Calculated properties

formula, symmetry, system, theory, remark, result
ZnInGaO4, R3m, "Co(In) center, ordered model, q = +1, 1 unpaired electron(s), no phonon–free-carrier scattering, direction-averaged", r2SCAN + T-matrix and Boltzmann transport, "this method missed its lab check on dopants that give free carriers; the defect's scattering is probably a little low; leaves out scattering by the defect's spin or reorientation; the change in the bonds probably reaches beyond the atoms calculated; the real, disordered material conducts heat much less well", threshold defect concentration (lowering the lattice thermal conductivity at 300 K by 10%) 8.9e+19 cm⁻³
amorphous Ga-Zn oxide (Ga:Zn = 1:1), -, "O atom (neighbours Ga at 1.86 Å (which has 4 O), Ga at 1.93 Å (4 O), Ga at 1.97 Å (4 O); 1.86 Å from the defect) at an O vacancy (charge +2; the missing O was bonded to 2 Ga and 1 Zn; nearest metals Ga at 2.0 Å, Ga at 2.4 Å, Zn at 2.7 Å, Ga at 3.5 Å and Ga at 3.7 Å)", HSE06 ΔSCF on r2SCAN geometries, "not checked against measurements; a learned potential made the glass; without the cell's charged background, about 0.2 eV higher per unit of positive charge", core-level O 1s binding-energy shift (relative to its element's mean in the defect-free film) 0.94 eV
CH3N(CH3)CHCH2(ads) → N(CH3)2(ads) + CH2CH(ads) on NiAl(100) with Al termination, -, -, r2SCAN+rVV10//rev-vdW-DF2, the same calculation in rev-vdW-DF2 missed its lab check, activation barrier from the adsorbed reactant 1.06 eV; energy of the transition state relative to the gas-phase reactant -1.58 eV
amorphous In-Zn-O with In:Zn = 5:1, -, "In atom (bonded to 5 O and 1 H; to 5 O without the defect; 1.94 Å from the defect) at interstitial H (charge -1; as H on metal; nearest metals In at 1.9 Å, In at 1.9 Å, In at 2.3 Å, In at 3.0 Å and Zn at 3.6 Å)", r²SCAN, "such values missed their lab check, which had only other elements; a learned potential made the glass; usually not the lowest form at this charge; the sign means little, as η is near 1", quadrupole coupling C_Q of ¹¹⁵In -189 MHz; field-gradient asymmetry η 0.93
gas-phase ligand exchange CrO2Cl2 + Al(N(CH3)2)3 → CrO2(N(CH3)2)Cl + Al(N(CH3)2)2Cl, -, -, r2SCAN-D4//ωB97X-D3(BJ), not checked against measurements, reaction enthalpy at 298 K -109.5 kJ/mol
ordered Hf0.5Zr0.5O2, Pc, "Sc(Hf)–C(O), ordered alloy, lowest-energy configuration for each charge state", HSE, the pair may not be bound; not checked against measurements, "lowest principal value of the elastic dipole (positive if it expands the crystal) (charge -3, Fermi level at the valence band top) 5.8 eV; middle principal value of the elastic dipole (positive if it expands the crystal) (charge -3, Fermi level at the valence band top) 19.1 eV; highest principal value of the elastic dipole (positive if it expands the crystal) (charge -3, Fermi level at the valence band top) 20.2 eV"
the reaction CH3Br* → CH3* + Br* on Si-terminated ZrSi2(021) (axes c < a < b), -, -, optB88-vdW//rev-vdW-DF2, the same calculation in rev-vdW-DF2 missed its lab check, activation barrier from the adsorbed reactant 0.69 eV; energy of the transition state relative to the gas-phase reactant 0.08 eV
Zr dopant at the fcc-Cu Σ27[1-10](115) STGB, -, 1.00 nm² per solute atom, r²SCAN, not checked against measurements, free-surface segregation energy from a substitutional site in bulk Cu (negative if bound) (solute at its most stable site on either fracture surface) -0.62 eV